Task: estimate the r²SCAN+rVV10 result for an As3≡Ga• dangling bond near the HfO2/GaAs(110) interface (1.0 Å into the GaAs from interface 2, the lower (110) face of GaAs against HfO2, total charge 0, reaction: Ga• + HCl → Ga-Cl + H) (remark: one path at one site in one model; the released atom ends up bonded, not free; not checked against measurements).
Answer: initial-state energy on the reaction path, measured from the bare neutral dangling bond and isolated HCl 0.70 eV, relative energy of the transition state (zero: separated neutral dangling bond and HCl gas molecule) 0.87 eV and EFS relative to neutral DB + HCl(g) -0.36 eV

Task: estimate the ωB97M-V//ωB97X-D3(BJ) result for the gas-phase reaction Mo(CH3O)2F4 + CH3OH → Mo(CH3O)3F3 + HF.
Answer: Eckart tunneling coefficient of the highest-lying transition state at 100 °C 1.1, Eckart tunneling coefficient of the highest-lying transition state at 200 °C 1, Eckart tunneling coefficient of the highest-lying transition state at 300 °C 1 and Eckart tunneling coefficient of the highest-lying transition state at 400 °C 1